## a-InGaZnO<sub>4</sub> at a low density of 5.53 g/cm³, Zn atom (bonded to 4 O at 1.88 to 2.06 Å), defect-free quenched configuration #4
LAK on r2SCAN geometries results
remark: such values missed their lab check; a learned potential made the glass
⁶⁷Zn quadrupolar coupling constant C_Q: -26.7 MHz